When ordered Hf0.5Zr0.5O2 (space group Pc, no. 7) (+2% biaxial strain in the (010) plane, other dimensions held) is calculated with DFT-PBEsol, the mean distance to the nearest neighbour is 2.080 Å, the shortest distance from Hf to its first shell of neighbours is 2.049 Å and the longest distance from Hf to its first shell of neighbours is 2.275 Å.

When GeSiN2O (space group Cm, no. 8) (-2.25% biaxial strain in the (100) plane, other dimensions held) is calculated with DFT-PBEsol, the mean distance to the nearest neighbour is 1.698 Å, the shortest distance from Ge to its first shell of neighbours is 1.766 Å and the longest distance from Ge to its first shell of neighbours is 1.835 Å.